Computed values

Calculations on one H2O molecule in Si44N62H26 model of a-SiN:H with 20% hydrogen content (at one cell's bottleneck, centred 0.62 Å from the nearest atom of the undisturbed glass, closest contact H to H 1.40 Å, at the transition state) with r2SCAN+rVV10 (remark: the glass is a bond-switching model; for the intact gas, which may also react with the glass) yield a rigid-host harmonic frequency ω of guest mode 7 (in descending order of frequency) of 300 cm⁻¹ and a rigid-host harmonic frequency ω of guest mode 8 (in descending order of frequency) of 210 cm⁻¹. With r2SCAN+rVV10, we obtain for one CO2 molecule in glassy SiO2 (at one cell's bottleneck, in a ring of 9 Si and 9 O atoms, centred 2.4 Å from the nearest atom of the undisturbed glass, closest contact C to O 2.53 Å, at the transition state) (remark: a learned potential made the glass) a largest harmonic wavenumber of the guest species with the host immobilized of 2410 cm⁻¹, an ω_harm of the guest (2nd highest mode, fixed host) of 1350 cm⁻¹, a 3rd highest harmonic vibrational wavenumber of the guest in the rigid glass of 640 cm⁻¹, a rigid-host harmonic frequency ω of guest mode 4 (in descending order of frequency) of 630 cm⁻¹, a rigid-host harmonic frequency ω of guest mode 5 (in descending order of frequency) of 200 cm⁻¹ and a rigid-host harmonic frequency ω of guest mode 6 (in descending order of frequency) of 160 cm⁻¹.